First-principles data

Mg4Zn4TeSSe6 (Cm) | DFT-PBEsol | average volume per atom 24.5 Å3/atom
Pt<sub>2</sub>Hf<sub>2</sub>S<sub>3</sub>Se<sub>5</sub> (Cm) | rVV10 | bulk modulus B<sub>0</sub> 41 GPa
Hf<sub>4</sub>SSe<sub>6</sub>Te (Cm), ultrathin sheet, 1-layer slab | optB88-vdW (remark: doubtful) | valence band maximum below the vacuum level 5.47 eV
CePdGa6 (P4/mmm), Li substituting for Ga (next to 5 Ga), 1 in 24 | DFT (r2SCAN) (remark: doubtful) | substitution energy -0.28 eV
Ba<sub>2</sub>Ir<sub>2</sub>BSn<sub>2</sub> (C2/m), Ru<sub>Ir</sub>, 1 of 8 replaced | DFT (r2SCAN) | substitution energy 0.77 eV
BiScS<sub>3</sub> (P2<sub>1</sub>/m), (100) surface plane, film thickness 12.2 Å | DFT (r2SCAN) | electron affinity (EA) 5.86 eV
Sn<sub>2</sub>Al<sub>3</sub>FeY<sub>3</sub> (P-62m) | DFT-PBEsol | calculated energy gap 0.00 eV
Pd<sub>2</sub>CaPAs (I4mm), Bi<sub>As</sub>, 1 of 9 replaced | AM05 (remark: doubtful: it includes the strain energy of another functional's geometry) | substitution energy 1.21 eV
CdZnHg2Se3Te (Cm) | PET-OMAD-S (machine-learned potential) | enthalpy of formation -0.35 eV per atom
Hg<sub>5</sub>MgSeTe<sub>5</sub> (Cm) | PET-OMat-S (machine-learned potential) | bulk modulus B<sub>0</sub> 33 GPa
PdTiSi (Pnma), Zn<sub>Pd</sub>, 25% Zn doping | hybrid DFT (HSE06) | calculated HOMO-LUMO gap 0.000 eV
Al<sub>3</sub>In<sub>5</sub>P<sub>2</sub>As<sub>6</sub> (Cm), Te<sub>P</sub> (next to 2 Al and 2 In), 1 of 4 replaced | DFT (LDA) | calculated HOMO-LUMO gap 0.000 eV
Mn<sub>2</sub>Ti (Fd-3m), Mg<sub>Mn</sub>, 1 of 16 replaced | r2SCAN+rVV10 (remark: doubtful) | substitution energy 0.43 eV
NiCuYBaO<sub>5</sub> (P4mm), neutral O<sub>i</sub>, 36 atoms per supercell | DFT (r2SCAN) | maximum atomic displacement in the host lattice 0.179 angstrom
Sn<sub>5</sub>InAu<sub>4</sub> (C2/m), Ag<sub>Au</sub> (next to 2 In and 4 Sn), 1 of 20 replaced | hybrid DFT (HSE06) | substitution energy 0.53 eV
Cs<sub>2</sub>PbCl<sub>6</sub> (cesium hexachloroplumbate(IV)) (P-3m1), (10-10) surface plane, film thickness 6.3 Å | hybrid DFT (HSE06) | surface formation energy 0.09 J/m^2
Cu<sub>3</sub>Ag<sub>5</sub> (P4mm) | DFT (r2SCAN) | mean density of states in a window of roughly ±0.4 eV centred on E<sub>F</sub> 0.273 states/eV per atom
Mo<sub>5</sub>NbTa<sub>2</sub> (I4/mmm), (100) surface plane, film thickness 11.2 Å | HSE12s | calculated energy gap 0.00 eV
Sn<sub>8</sub>InCuAu<sub>6</sub> (P-3m1), neutral V<sub>Au</sub> (next to 1 Au and 6 Sn), 48 atoms per supercell, pure elements as reference | DFT (r2SCAN) (remark: doubtful) | ΔE<sub>f</sub> 0.98 eV
Ca<sub>2</sub>N<sub>2</sub>S (C2/c), (010) surface plane, film thickness 5.8 Å | DFT (LDA) | work function 3.14 eV
LiNa<sub>2</sub>PSe<sub>4</sub> (I-4) | OFR2 (remark: doubtful: it includes the strain energy of another functional's geometry) | enthalpy of formation -0.79 eV per atom
TaNb7AsP7 (P2), neutral Nb vacancy (site 1 of 5), 32-atom cell | DFT-PBEsol | mean density of states in a window of roughly ±0.4 eV centred on E<sub>F</sub> 0.424 states/eV per atom
Rh<sub>3</sub>W (P6<sub>3</sub>/mmc), Nb<sub>Rh</sub>, 1 of 18 replaced | DFT (r2SCAN) | unit-cell edge length a 5.478 angstrom | cell length c 4.374 angstrom | mean dopant-site bond length (CN = 12) 2.739 angstrom | volume change per atom 1.321 %
AlGa<sub>5</sub>P<sub>4</sub>As<sub>2</sub> (Pm) | r2SCAN+rVV10 | calculated widest band gap in the vicinity of the Fermi level 1.580 eV | calculated HOMO-LUMO gap 1.580 eV